With RPBE, we obtain for TaMo (Cmmm, No. 65) (remark: doubtful: it includes the strain energy of another functional's geometry) a formation energy of -0.09 eV per atom.
Calculations on an In₃AsSb₂(010) slab (Imm2, No. 44) (slab thickness = 6.8 Å) with revTPSS yield a calculated band gap of 0.34 eV.